Computed values

Compound; Space group; Method; Magnetization M [Bohr magnetons per atom]
AgCrSnS3; Cmcm; r2SCAN; 0.00
Sr₈Rh₃IrO₁₆; I4̄; r2SCAN; 0.14
Ca₂Co₂Ni₁₅; R3̄m; r2SCAN; 0.67
ScZr₂Ga₂; P4/mbm; r2SCAN; 0.21
MoCoAs₂; P6₃/mmc; r2SCAN; 0.00
TlMg4Mn6O15; R32; r2SCAN+U; 0.81
Ti₅Ga₂Si₂; Cmce; r2SCAN; 0.00
Ba₄HfIr₃O₁₂; R3̄m; r2SCAN; 0.04
K₂U₂Se₅; Cmce; r2SCAN+rVV10; 0.44
GaV₄N₂S; P6̄m2; r2SCAN; 0.00
MnF₄; P4₂/mnm; r2SCAN+U+rVV10; 0.00
Cs₂NiMnS₄; Fddd; r2SCAN+rVV10; 0.00
Mn₂Ga₃; P4/m; r2SCAN; 0.00
Ca₂CuO₂Br₂; I4/mmm; r2SCAN+rVV10; 0.00
FeZn₇; Fm3̄m; r2SCAN; 0.31
KPuGeO₅; C2/c; r2SCAN; 0.38
Ba₂SrCr₂O₆; I4/mmm; r2SCAN+U; 0.00
PuHS; P6̄m2; r2SCAN; 1.67
Ta₆VMo₅; Immm; r2SCAN; 0.00
ZrNb₂Te₆; C2/m; r2SCAN+rVV10; 0.00
CrSnTe3; R-3; r2SCAN+rVV10; 0.51
Rb3CrBr6; R-3c; r2SCAN+U+rVV10; 0.30
CeB₁₂H₁₂; P31c; r2SCAN; 0.08
CuPdF₄; P2₁/c; r2SCAN+U; 0.17